Calculated properties

CH3CH(CH2)OH adsorbed on the Rh(111) surface / rev-vdW-DF2 / shortest bond from adsorbate C to surface Rh 2.10 Å / shortest bond from adsorbate O to surface Rh 2.20 Å / longest C-C bond length within the adsorbate 1.52 Å / C-O bond length within the adsorbate 1.47 Å